Si DB (back bonds: 2 Si, 1 O) + H near the Al$_{2}$O$_{3}$/Si(001) interface, 0.6 Å from the bottom Al$_{2}$O$_{3}$/Si(001) interface (interface 2), on the Si side | r2SCAN (remark: one site in one model; a lower structure may be missing; the same calculation in HSE06 missed its lab check) | hydrogen binding energy (positive when bound, relative to the free atom) for a charge-conserving reaction at q = 0: 3.52 eV | H detachment energy to a free atom (electron chemical potential at the Si valence band top, positive if bound): 3.52 eV | H detachment energy to a free atom (electron chemical potential at Si midgap, positive if bound): 3.42 eV | hydrogen binding energy referenced to the free atom for a Fermi level at the silicon conduction band edge (positive when bound): 3.04 eV
the reaction cyclo[CH(SiI3)CHCHCHCH]* → (Cp)* + SiI3* on Si-terminated C54-TiSi2(111) | harmonic transition-state theory on RPBE//rev-vdW-DF2 (remark: a lower path, on which other bonds change too, may exist) | log10 of the reaction probability per incident gas molecule at 300 °C: -17.4